Calculated properties

formula & space group & case & theory & remark & result \\
\hline
trigonal Os$_3$TiZr$_2$ & P$\bar{3}$m1, No. 164 & - & DFT-PBEsol & - & formation energy -0.56 eV/atom \\
trigonal CaHInSn & P3m1, No. 156 & - & DFT (LDA) & - & volume 21.3 Å³/atom \\
rhombohedral Ir$_2$NiPt$_2$ & R$\bar{3}$m, No. 166 & - & DFT-PBEsol & without LO-TO splitting & highest zone-center phonon 257 cm-1 \\
MoZr2TiN4 & Cmmm & - & MACE-MPA-0 (machine-learned potential) & - & volume 11.2 Å³/atom \\
Sc4NS3 & Cmmm & on the lattice of Sc4BS3 & TM & - & density of states within about 0.2 eV of the Fermi level 0.399 states/eV per atom \\
Ag2CdGeSe2Te2 & C2 & - & DFT-r2SCAN & - & lattice constant a 13.77 Å; lattice constant b 6.133 Å; lattice constant c 6.107 Å; density 5.793 g/cm³; mean distance to the nearest neighbour 2.549 Å; β of the conventional cell 115.2 ° \\
orthorhombic S$_2$TeZn$_3$ & I2$_1$2$_1$2$_1$, No. 24 & - & Stillinger-Weber (force field) & - & volume 21.4 Å³/atom \\
trigonal GeMg$_4$O$_8$Si & P3m1, No. 156 & - & DFT (LDA) & doubtful: it includes the strain energy of another functional's geometry & formation energy -2.90 eV/atom \\
rhombohedral BaK$_2$MoO$_8$W & R3m, No. 160 & - & r2SCAN-L & doubtful: the cell and its end members may not have kept one structure & energy of mixing from K2BaMo2O8 and K2BaW2O8 in the R-3m structure 0.146 meV/atom \\
rhombohedral nickel carbodiimide & R$\bar{3}$m, No. 166 & - & DFT-HSE06 & - & electron effective mass 0.95 m_e \\
trigonal AcLi$_2$NaP$_2$ & P$\bar{3}$m1, No. 164 & -1.5% biaxial strain in the (0001) plane & DFT-r2SCAN & - & lattice constant a 4.341 Å; lattice constant c 7.308 Å; density 4.537 g/cm³; mean distance to the nearest neighbour 2.710 Å; shortest distance from P to its first shell of neighbours 2.597 Å; longest distance from P to its first shell of neighbours 3.152 Å \\
hexagonal Ga$_2$HfNi$_4$Y & P$\bar{6}$m2, No. 187 & - & SOGGA & - & volume 14.7 Å³/atom \\
CsPbInCl6 & P312 & - & MACE-MPA-0 (machine-learned potential) & - & bulk modulus 9 GPa \\
monoclinic C$_6$MoNb$_2$TaTi$_2$ & C2, No. 5 & -1.5% biaxial strain in the (001) plane, other dimensions held & PET-MAD-S 1.6 (machine-learned potential) & without LO-TO splitting & highest zone-center phonon 705 cm-1 \\
Si3C2Ge & I-4m2 & +1.5% biaxial strain in the (100) plane & DFT (LDA) & - & density of states within about 0.2 eV of the Fermi level 0.170 states/eV per atom \\
tetragonal Cu$_2$NiTa & P4mm, No. 99 & - & DFT-r2SCAN & - & calculated band gap 0.00 eV \\
trigonal Al$_2$GaNP$_2$ & P3m1, No. 156 & -1% biaxial strain in the (0001) plane & PET-OMAD-S (machine-learned potential) & - & volume 16.6 Å³/atom \\
MnP-type iridium monosilicide & Pnma, No. 62 & - & DFT-PBEsol & - & density of states within about 0.4 eV of the Fermi level 0.385 states/eV per atom \\
trigonal MgP$_2$Zn$_2$ & P$\bar{3}$m1, No. 164 & - & PBEsol+D3(BJ) & - & volume 16.3 Å³/atom \\
Sc4Ge2Br3Cl & Cm & - & rVV10 & - & volume 24.6 Å³/atom \\
D022 Ni$_3$V & - & - & N12 & - & density of states within about 0.4 eV of the Fermi level 0.839 states/eV per atom \\
NaNbO2 & R3m & - & DFT-PBEsol & - & lowest optical phonon at the zone centre (negative if imaginary) 167.5 cm⁻¹; mean electronic relative permittivity 7.917; mean lattice thermal conductivity at 300 K 27.18 W/(m K); lattice thermal conductivity across the c axis at 300 K 36.89 W/(m K); lattice thermal conductivity along the c axis at 300 K 7.755 W/(m K); mean lattice thermal conductivity at 300 K with a single isotope of each element 27.20 W/(m K) \\
orthorhombic AuIr$_2$Zn$_4$ & Cmmm, No. 65 & - & DFT-r2SCAN & - & density of states within about 0.2 eV of the Fermi level 0.250 states/eV per atom \\
trigonal Pd$_9$TaV$_2$ & P$\bar{3}$m1, No. 164 & - & SevenNet-0 (machine-learned potential) & - & formation energy -0.34 eV/atom \\
Cd7S2Se2Te3 & R3m & on the lattice of Hg7S2Se2Te3 & DFT-HSE06 & - & calculated band gap 0.83 eV \\
cubic AlPdRhZr & F$\bar{4}$3m, No. 216 & - & PET-MAD-S 1.6 (machine-learned potential) & - & formation energy -0.90 eV/atom \\
orthorhombic Al$_4$As$_3$P & Pmm2, No. 25 & -4.5% uniaxial strain along [001] & DFT (LDA) & - & volume 21.5 Å³/atom \\
Rb2MgCdF6 & Fm-3m & - & r2SCAN+SOC & - & volume 15.1 Å³/atom \\
orthorhombic NbSi & Cmcm, No. 63 & - & OFR2 & doubtful: it includes the strain energy of another functional's geometry & formation energy -0.56 eV/atom \\
HfNi2Ga & Fm-3m & - & DFT-PBEsol & without LO-TO splitting & highest zone-center phonon 197 cm-1 \\
MgGeP2O8 & C2/m & -1% uniaxial strain along [001] & DFT-r2SCAN & - & lattice constant a 7.683 Å; lattice constant b 5.147 Å; lattice constant c 6.298 Å; density 3.826 g/cm³; mean distance to the nearest neighbour 1.591 Å; shortest distance from Mg to its first shell of neighbours 1.975 Å \\
orthorhombic Ga$_4$Sr & Fmmm, No. 69 & - & HSE12s & doubtful & density of states within about 0.4 eV of the Fermi level 0.180 states/eV per atom \\